DFT results

- 4H-SiC, Ta<sub>Si</sub>, 4H polytype, quasi-cubic (k) Si site, charge +1, no free-carrier scattering, 1e20 defects/cm³: r²SCAN + T-matrix and Boltzmann transport (remark: this method missed its lab check on dopants that give free carriers; the defect's scattering is probably a little low) lattice thermal conductivity at 300 K (perpendicular to c) 139 W/(m K), lattice thermal conductivity at 300 K (along c) 120 W/(m K)
- loss of O⁻ from ReOCl<sub>3</sub> on gas-phase electron attachment to leave neutral ReCl<sub>3</sub>: B2GP-PLYP-D3(BJ)//ωB97X-D3(BJ) (remark: not checked against measurements) thermochemical threshold energy at 0 K 5.22 eV
- gaseous Pt(PF3)⁺, doublet, cation of: (trifluorophosphine)platinum: ωB97X-D3(BJ) Pt-P distance 2.147 Å
- amorphous SiO2 with 4.1 OH per nm², (benzene)(1,3-cyclohexadiene)ruthenium adsorbed on a full inhibitor layer of bis(dimethylamino)dimethylsilane (bound by SiMe2(NMe2)2 + H* → SiC4H12N* + C2H7N; 2.1 per nm²), less one molecule per cell,, 1.45 nm² cell, gas at 10 Pa: transition-state theory on ωB97M-V//r²SCAN+rVV10 (remark: not checked against measurements; one patch of a glass that a learned potential made; the reference layer relaxed to a lower form; the slab has a lower form; with estimated vibrations) log10 of the equilibrium fractional coverage by the intact molecule, ignoring reactions (250 °C) -5.8
- solid In(acac)(Me)2, molecular crystal, space group P-1, 2 formula units per primitive cell: r²SCAN+rVV10//rev-vdW-DF2 (remark: the same calculation in rev-vdW-DF2 missed its lab check on differences between like compounds; melting and decomposition are ignored) log10 of the vapor pressure in Pa (0 °C) -2.7, log10 of the vapor pressure in Pa (25 °C) -1.1, log10 of the vapor pressure in Pa (50 °C) 0.3, log10 of the vapor pressure in Pa (100 °C) 2.5, sublimation temperature at a vapor pressure of 1 Torr 365 K
- ligand substitution [Zn(H<sub>2</sub>O)<sub>6</sub>]²⁺ + H<sub>3</sub>SiO<sub>4</sub>⁻ ⇄ [Zn(H<sub>3</sub>SiO<sub>4</sub>)(H<sub>2</sub>O)<sub>5</sub>]⁺ + H<sub>2</sub>O in aqueous medium, ligand, in any protonation state: silicate: LC-ωPBE-D3(BJ)/SMD//B3LYP-D4 with no outer waters (remark: the same calculation in ωB97M-V/SMD missed its lab check; the method's mean absolute error on like measurements is 8.8 log units) log10 of the binding constant at 25 °C 9.6
- monoclinic HfO<sub>2</sub> (P2<sub>1</sub>/c, No. 14), nearest-neighbor V<sub>O</sub>–Nb<sub>Hf</sub> pair, on the O site with 3 Hf neighbours at a mean 2.08 Å, net spin 0 μB at charge +3 and 1 μB at charge +2: HISS (remark: the pair isn't bound at some charges; the host also self-traps holes; such values missed their lab check) emission width at 0 K (hole capture at charge +2) 0.57 eV
- amorphous In-Ga oxide (In:Ga = 1:5), In atom (bonded to 6 O; 3.45 Å from the defect) at interstitial H (charge -1; as H on metal; nearest metals Ga at 1.5 Å, Ga at 2.8 Å, Ga at 3.1 Å, Ga at 3.3 Å and In at 3.4 Å): DFT (r2SCAN) (remark: such values missed their lab check, which had only other elements; a learned potential made the glass; usually not the lowest form at this charge) quadrupole coupling C_Q of ¹¹⁵In -214 MHz, field-gradient asymmetry η 0.17
- scission of surface-bound RhCl(CO)<sub>2</sub> into surface-bound RhCl(CO) and CO on Rh(111) predosed with O to 9.9 atoms/nm², 1.01 nm² cell: harmonic transition-state theory on r²SCAN+rVV10//rev-vdW-DF2 (remark: the same calculation in rev-vdW-DF2 missed its lab check on clean surfaces' barriers; the layer rearranges into a higher form than its reference, and a lower one may exist; the search may have missed a lower arrangement of the layer; the barrier may be far too high, as the top wasn't joined to the reactant; no saddle, as the path falls straight to the products; the slab's lower magnetic state isn't used; may be too fast, as any rise to the separated fragments isn't counted) log10 of the forward rate constant in s⁻¹ (200 °C) 2.8, log10 of the forward rate constant in s⁻¹ (300 °C) 4.4, log10 of the forward rate constant in s⁻¹ (400 °C) 5.6, log10 of the reaction probability per collision from the gas (300 °C, if the layer doesn't block it) 0.0
- CH<sub>3</sub>CH(ads) on W(110): r²SCAN+rVV10//rev-vdW-DF2 (remark: the same calculation in rev-vdW-DF2 missed its lab check) formation energy (against CH4(g) and H2(g)) 0.59 eV
- (100) silicon with a 2×1 dimer reconstruction and every dimer atom singly F-terminated, etch step (*Si)2(*SiF)Si• + CH3Cl(g) → (*Si)2(*SiF)SiCl + CH3(g) (the dangling bond taking Cl from CH3Cl), 1.18 nm² cell: transition-state theory on HSE06-D3(BJ)//r²SCAN+rVV10 with a ωB97M-V cluster correction (remark: r2SCAN+rVV10 missed its lab check on barriers; semilocal DFT tends to lower or remove radicals' barriers) log10 of the rate of crossing the barrier in s⁻¹ (from the gas at 1 Torr, per free site, 25 °C) -0.8, log10 of the rate of crossing the barrier in s⁻¹ (from the gas at 1 Torr, per free site, 250 °C) 1.1, log10 of the rate of crossing the barrier in s⁻¹ (from the gas at 1 Torr, per free site, 600 °C) 2.3, log10 of the rate constant of crossing the barrier in s⁻¹ (from the adsorbed state, 25 °C) 3.8, log10 of the rate constant of crossing the barrier in s⁻¹ (from the adsorbed state, 250 °C) 7.7, log10 of the rate constant of crossing the barrier in s⁻¹ (from the adsorbed state, 600 °C) 9.9
- hydrogen at the (10-11)[1-210] symmetric tilt grain boundary in hcp ruthenium, one solute atom per 0.66 nm²: DFT (r2SCAN) (remark: not checked against measurements) free-surface segregation energy from an interstitial site in bulk Ru (negative if bound) (solute at its most stable site on either fracture surface) -1.02 eV
- H at the Σ11 (113)[1-10] symmetric tilt grain boundary in fcc Al, interstitial, 7.56 solute atoms per nm²: r²SCAN + Landauer transport (remark: this method missed its lab check on pure metals' clean boundaries; may not be converged) specific resistance added to the clean boundary's 0.091 fΩ m², specific resistance 0.438 fΩ m², mean electron reflection probability 38.6 %, Landauer conductance per area 0.8825 ×10¹⁵ S/m²
- a-InGaZnO<sub>4</sub> (cooling rate 3 K/ps), O atom (neighbours Ga at 1.82 Å (which has 4 O), Ga at 1.87 Å (3 O), In at 2.08 Å (5 O); 2.58 Å from the defect) at an O vacancy holding one H (charge -1; as H on metal; the missing O was bonded to 1 In and 2 Ga; nearest metals Ga at 1.6 Å, In at 1.6 Å, Ga at 2.2 Å, In at 3.1 Å and Ga at 3.6 Å): HSE06 on r²SCAN geometries (remark: such values missed their lab check; a learned potential made the glass; metals trap two of the electrons, and in HSE06 such forms are almost never as stable as charge +1) quadrupole coupling C_Q of ¹⁷O 5.38 MHz, field-gradient asymmetry η 0.49
- neutral Ti atom interacting with a neutral Ru atom in vacuum, lowest electronic state found, head-on collision, by centre-of-mass energy: scalar-relativistic Hartree-Fock (remark: not checked against measurements) distance of closest approach (at 10 eV) 1.455 Å, distance of closest approach (at 30 eV) 1.241 Å, distance of closest approach (at 100 eV) 1.006 Å, distance of closest approach (at 300 eV) 0.800 Å, distance of closest approach (at 1000 eV) 0.588 Å, distance of closest approach (at 3000 eV) 0.4048 Å
- Zn(C<sub>2</sub>H<sub>5</sub>)(acac)* on Mo(110), acac: acetylacetonate: rev-vdW-DF2 (remark: some starts fell apart, so it may be short-lived) shortest bond from adsorbate Zn to surface Mo 2.72 Å, shortest bond from adsorbate H to surface Mo 2.04 Å, shortest bond from adsorbate C to surface Mo 2.26 Å, shortest bond from adsorbate O to surface Mo 2.04 Å, Zn-C bond length within the adsorbate 1.98 Å, longest C-C bond length within the adsorbate 1.52 Å
- TiN(111), with a full layer of O in the places of the next N, band of the antisymmetric Ti-O stretch of O bonded to three Ti (22 modes per cell), 0.9 nm² cell: rev-vdW-DF2 (remark: an idealized termination) mean length of the stretching bonds 1.963 Å
- tetragonal MoSi<sub>2</sub> (I4/mmm, No. 139), free-standing 0.47 nm diameter [110] nanowire, 6 atoms per repeat, as Mo2Si4: DFT (r2SCAN) (remark: partly reconstructed from the ideal cut; magnetic here, unlike the bulk, perhaps spuriously; functionals differ widely on its moments; its moments gain little, and may vanish with more k-points) largest atomic magnetic moment 0.54 μB, lowest atomic magnetic moment (negative if opposed to the largest) -0.54 μB, net sum of the atomic magnetic moments (per 6-atom cell) 0.00 μB
- unimolecular decomposition of the free IrH<sub>2</sub>Cl<sub>2</sub> cation to Cl + IrH<sub>2</sub>Cl⁺: ωB97M-V//ωB97X-D3(BJ) (remark: not checked against measurements) dissociation energy at 0 K 3.04 eV
- pseudomorphic Ni film on Zn(0001), 2 monolayers: r²SCAN+rVV10 work function 4.73 eV, shortest distance from the first layer to substrate Zn 2.50 Å, Bader charge per atom of the first layer -0.05 e, magnitude of the top layer's Hirshfeld spin moment per atom 0.90 μB, top layer's d-band centre relative to the Fermi level -1.76 eV
- gas-phase dissociative electron attachment e⁻ + MoO2Me → MoO2⁻ + CH3: PBE0-D3(BJ)//ωB97X-D3(BJ) (remark: not checked against measurements) thermochemical threshold energy at 0 K 0.91 eV
- Sn substituting for In near the a-Al<sub>2</sub>O<sub>3</sub>/a-In<sub>3</sub>GaZn<sub>2</sub>O<sub>8</sub> interface, 2.4 Å into the amorphous In3GaZn2O8 from interface 1: DFT (r2SCAN) (remark: one site in one model; shallow levels aren't counted) stable charge across the gap of amorphous In3GaZn2O8 1 e
- Al(CH<sub>2</sub>CHCH<sub>2</sub>)(CH<sub>3</sub>)<sub>2</sub>/CoAl(110) with mixed Al/Co termination: optB88-vdW//rev-vdW-DF2 (remark: the same calculation in rev-vdW-DF2 missed its lab check on binding energies; a bond is so stretched that an adsorbate may be little more than its pieces; some starts fell apart, so it may be short-lived) harmonic free energy of adsorption at 10 Pa (200 °C) -1.18 eV, harmonic free energy of adsorption at 10 Pa (300 °C) -0.89 eV, harmonic free energy of adsorption at 10 Pa (400 °C) -0.61 eV
- the gas-phase dissociative electron attachment e⁻ + Mo(OMe) → Mo + OCH3⁻: CCSD(T)//ωB97X-D3(BJ) (remark: not checked against measurements) thermochemical threshold energy at 0 K 1.52 eV
- a-Ga<sub>2</sub>O<sub>3</sub>, O atom (neighbours Ga at 1.87 Å (which has 4 O), Ga at 1.89 Å (5 O), Ga at 1.89 Å (4 O); 3.48 Å from the defect) at an O vacancy holding two H (charge 0; as two H on metals; the missing O was bonded to 3 Ga; nearest metals Ga at 1.6 Å, Ga at 1.8 Å, Ga at 2.7 Å, Ga at 2.8 Å and Ga at 3.4 Å): r²SCAN ΔSCF (remark: not checked against measurements; a learned potential made the glass) core-level O 1s binding-energy shift (relative to its element's mean in the defect-free film) 0.95 eV
- gaseous [Ti(iPr)4]2: PBE0-D3(BJ) dipole moment 0.09 D, HOMO energy -6.49 eV, calculated HOMO-LUMO gap 5.42 eV, zero-point energy 1931.4 kJ/mol, standard entropy at 298 K 1061 J/(mol K), harmonic wavenumber of the strongest infrared band 3006 cm-1
- amorphous In-Ga-Zn-O (In:Ga:Zn = 5:1:6), Zn atom (bonded to 4 O; 3.77 Å from the defect) at an O vacancy holding one H (charge +1; as H on metal; the missing O was bonded to 2 In and 2 Zn; nearest metals Zn at 1.9 Å, In at 2.0 Å, In at 2.2 Å, Zn at 2.4 Å and Zn at 3.0 Å): LAK on r²SCAN geometries (remark: such values missed their lab check; a learned potential made the glass) quadrupole coupling C_Q of ⁶⁷Zn 18.6 MHz
- zinc-blende BP (F-43m), Co on B's site, with the pure elements as reservoirs: r²SCAN with HSE06 band edges (remark: not checked against measurements) formation energy with Fermi level in mid gap 2.80 eV, most stable charge with Fermi level in mid gap 0.00 e
- rhombohedral LiNbO<sub>3</sub> (R3c, No. 161), Sb<sub>Li</sub>: DFT (r2SCAN) distance from the Sb atom to its nearest neighbour, O (charge +4) 1.95 Å, displacement of the Sb atom from the lattice site (charge +4) 0.08 Å, distance from the Sb atom to its nearest neighbour, O (charge +2) 2.21 Å, displacement of the Sb atom from the lattice site (charge +2) 0.17 Å
- Cu2O(100) with 5.6 bridging OH per nm² (a model of copper's native oxide), HfCl4 adsorbed, 1.43 nm² cell: r²SCAN+rVV10 (remark: not checked against measurements) molecular adsorption energy (negative if bound) -1.81 eV
- amorphous Si<sub>44</sub>N<sub>62</sub>H<sub>26</sub> (a model of SiN:H at 20 at.% H concentration), one Xe atom: r²SCAN+rVV10 (remark: not checked against measurements; the glass is a bond-switching model) barrier to permeation (highest point of the easiest path through the glass, relative to the free gas, median over 5 cells) 5.93 eV, barrier to permeation with zero-point energy (highest point of the easiest path through the glass, relative to the free gas, median over 5 cells) 5.95 eV
- aqueous conversion of [Hg(C2H8N2)(H2O)4]²⁺ (octahedral, singlet, ligand bound by 2 amine N) to [Hg(C2H8N2)(H2O)3]²⁺ (square pyramidal, singlet, ligand bound by 2 amine N), balanced by liquid water; ligand, in any protonation state: ethylenediamine: ωB97M-V/SMD//B3LYP-D4 with 12 explicit outer waters and a learned potential's vibrations (remark: not checked against measurements; unsure by about 10 kJ/mol) standard Gibbs energy change at 25 °C 0.0 kJ/mol